First-principles data

Within TASK, a near-interfacial silicon vacancy in a SiO2/Si0.75Ge0.25 heterostructure ((110) orientation, Si0.75Ge0.25 strained in plane to match silicon) (6.7 Å into the Si0.75Ge0.25 from interface 1, at a site bonded to 2 Ge + 2 Si) (remark: one site in one model; one charge is only metastable; the same calculation in HSE06 missed its lab check) is found to have a transition level above valence band of Si0.75Ge0.25 (+1/0) of -0.50 eV and a transition level above valence band of Si0.75Ge0.25 (-2/-3) of 1.24 eV.